Computed values

rev-vdW-DF2 run on CH3NC(CH3)NCH2/NiSi(010) (Ni/Si-terminated, axis convention b < a < c) finished: shortest C–Si bond length between adsorbate and surface = 1.98 Å, shortest N–Si bond length between adsorbate and surface = 1.84 Å, maximum C-N bond length within the adsorbate = 1.48 Å, C-C bond length of the adsorbed species = 1.50 Å
RPBE//r2SCAN+rVV10 run on unpassivated Ta(110) surface, reaction GaMe3 → GaMe2* + Me* (dissociative adsorption), cell cross-section 1.23 nm² parallel to the surface (remark: not checked against measurements) finished: E_ads of the unreacted molecule (negative = bound) = -0.63 eV, E_rxn (product vs. separated reactants) = -1.52 eV
collision-limit rate theory on CCSD(T)//ωB97X-D3(BJ) run on the gas-phase protolysis ScCl2I + HI → ScClI2 + HCl (remark: the same calculation in ωB97M-V missed its lab check on rates; no saddle was found, and the real rate may be far lower) finished: upper bound on log10(k_∞/cm³ molecule⁻¹ s⁻¹) at 100 °C = -10.9, upper bound on log10(k_∞/cm³ molecule⁻¹ s⁻¹) at 200 °C = -10.6, upper bound on log10(k_∞/cm³ molecule⁻¹ s⁻¹) at 300 °C = -10.4, upper bound on log10(k_∞/cm³ molecule⁻¹ s⁻¹) at 400 °C = -10.3
DD-PBE0 on HSE06 geometries run on baddeleyite-type hafnium(IV) oxide, Lu–Ti defect pair (Lu_Hf–Ti_Hf), charge +2, spin 3/2, about C1 symmetry, nucleus: Hf with 7 O at 2.03 to 2.29 Å, 2.29 Å from the atom with the most spin finished: integrated spin magnetization in the atom's Voronoi volume = -0.021 electrons
PW6B95-D3(BJ)//ωB97X-D3(BJ) run on the gas-phase ligand exchange RhCl(CO)2 + BBr3 → RhBr(CO)2 + BBr2Cl (remark: not checked against measurements) finished: ΔH_r(T = 298 K) = -29.9 kJ mol⁻¹
r²SCAN run on amorphous gallium zinc oxide with an atomic Ga:Zn ratio of 2:1, O atom (bonded to 2 Ga and 1 Zn; 3.03 Å from the defect) at an O vacancy (charge +2; the missing O was bonded to 2 Ga and 1 Zn; nearest metals Zn at 1.8 Å, Ga at 2.1 Å, Ga at 2.6 Å, Zn at 3.0 Å and Ga at 3.3 Å) (remark: not checked against measurements; a learned potential made the glass; without the cell's charged background, about 0.2 eV higher per unit of positive charge; with the core hole its sign may differ) finished: O 1s binding energy shift in the initial-state approximation, relative to the O mean in the pristine film = -0.08 eV, defect-induced initial-state shift in the O 1s binding energy of the same atom = 0.04 eV
HSE06-D3(BJ)//r2SCAN+rVV10 with a ωB97M-V cluster correction run on hydroxylated α-cristobalite SiO2(101) (4.9 OH/nm², single silanols), etch step (*CH2)SiF(CH3)2 + H2O(g) → *CH3 + SiF(CH3)2(OH)(g) (H2O breaking the last Si-C back bond), computational cell spanning 1.63 nm² in the surface plane (remark: not checked against measurements) finished: adsorption energy ΔE_ads of the unreacted species (more negative = more strongly bound) = -0.63 eV, relative energy of the separated products (separated reactants = 0) = -0.54 eV, relative energy of the adsorbed product state (separated reactants = 0) = -1.20 eV, desorption energy of the gas-phase product = 0.67 eV
r2SCAN+rVV10//rev-vdW-DF2 run on the reaction CH3CH(CH3)OH* → CH3C(CH3)OH* + H* on Ir(111) precovered with 7.8 CO per nm², 1.03 nm² cell (remark: the same calculation in rev-vdW-DF2 missed its lab check on clean surfaces' barriers; the barrier may be too high, as the path starts above the reactants' lowest state; the layer rearranges into a higher form than its reference, and a lower one may exist; the barrier may be too low, as DFT didn't follow the whole path; any barrier to entering the layer is left out) finished: apparent activation barrier, referenced to the gas-phase reactant = -0.04 eV
r2SCAN with HSE06 band edges run on rhombohedral barium metatitanate, substitutional Be on the Ba site, at the chemical-potential limit giving the lowest formation energy, Δμ(Be) = -2.07 eV, Δμ(Ba) = -3.02 eV (elemental references) (remark: not checked against measurements) finished: E_form at the VBM (q = +2) = 0.86 eV, E_form at the VBM (q = 0) = 2.68 eV, E_form (E_F at midgap) = 2.68 eV
optB86b-vdW run on 180°-twisted (antiparallel) PtS2 bilayer whose stacking slides from AbC AcB to AbC BaC, at 2 GPa vertical pressure, sites listed from the bottom up, capitals for anions (remark: not checked against measurements; this method probably binds layers somewhat too strongly) finished: potential energy barrier for sliding one layer over the other = 42.18 meV per unit cell, interlayer sliding barrier per unit area = 3.878 meV/Å^2
r2SCAN+rVV10 on rescaled r2SCAN geometries run on trimolybdenum silicide (space group Pm-3n), Cl interstitial defect, in equilibrium with HCl and H2 at 1 bar each, compound phases excluded (remark: not checked against measurements) finished: log10 of the chlorine solubility (atoms per host atom) at 100 °C = -119.9, log10 of the chlorine solubility (atoms per host atom) at 400 °C = -68.7, log10 of the chlorine solubility (atoms per host atom) at 800 °C = -44.8
r2SCAN+rVV10 run on Si(100)-(2×1), with one Br on each dimer atom, etch step F2(g) → F (on a further Br) + F (on the site's neighbour Br), with the surface's Si-Br parted (the first reaction of F2 near the Si-Si back bond of (*Si)2SiBr2; once the site has reacted with 1 Br2), 1.18 nm² cell (remark: includes the strain of a crowded layer; its k-points omit Γ, so the gap may be too wide; one ligand starts as a bridge to another atom) finished: calculated energy gap E_g of the thin slab with its surface states prior to the reaction = 1.41 eV, calculated band gap of the thin slab with adsorbed products, including surface states = 1.53 eV
DD-PBE0 on HSE06 geometries run on zircon (ZrSiO4), substitutional Y on the Zr site, charge +1, spin 1, about C1 symmetry, nucleus: Zr with 8 O at 2.06 to 2.31 Å, 7.08 Å from the atom with the most spin finished: C_Q(⁹¹Zr) = -22.3 MHz, integrated spin magnetization in the atom's Voronoi volume = -0.014 electrons
RPBE//rev-vdW-DF2 run on surface-bound AlH(CH3)Cl on aluminum-terminated NiAl(100) (remark: the same calculation in rev-vdW-DF2 missed its lab check) finished: adsorption energy E_ads (negative = bound) = -1.86 eV, formation energy (reference phases: Al(s), CH4(g), HCl(g), H2(g)) = -1.85 eV
GGA-PBEsol run on hexagonal lanthanum sesquioxide (space group P-3m1), B interstitial defect, in the lowest-lying minimum on its diffusion path (remark: a rival form or path lies close; not checked against measurements) finished: charge-state -1 relaxation volume, Fermi level pinned to the valence band edge = 24.8 Å³, V_rel (q = -1, E_F = CBM) = 24.5 Å³
r2SCAN+rVV10 run on polar orthorhombic (Pca21) HfO2 with Si on 3.12% of the cation sites and Ti on 3.12% of the cation sites, fully relaxed, one Hf30SiTiO64 SQS, uniform shift-across (SA) switching path through Pbcm, O passing through the cation planes finished: V‡ per cation site = 32.17 Å³, calculated bandgap (at the transition state) = 3.39 eV